Simulation summary

Compound & Symmetry & Method & Volumetric mass density [g/cm³] & E$_{hull}$ (compound itself excluded from the hull) [meV per atom] & Cohesive energy of the solid [eV per atom] & Density of states at the Fermi energy [per eV per atom] & observed \\
\hline
Li5Sn2 & R-3m & r²SCAN & 3.58 & 0 & 2.49 & 0.15 & density 3.56 g/cm³ \\